Simulation summary

Within r2SCAN, Ca2PdPtAu2Al4 [Amm2] is found to have a ΔHf of -0.82 eV atom⁻¹. Ga5PAs4 [Imm2] was studied in PBEsol, where its ΔHf equals -0.33 eV atom⁻¹. Experiment gives Al2TiO5 (Cmcm) a formation enthalpy of -3.4014 eV/atom (298 K). β-aluminum titanate was studied in HSE06, where its ΔHf equals -3.16 eV atom⁻¹. TiCu2Pt [P4/mmm] was studied in r2SCAN (remark: doubtful: it includes the strain energy of another functional's geometry), where its ΔHf equals -0.31 eV atom⁻¹.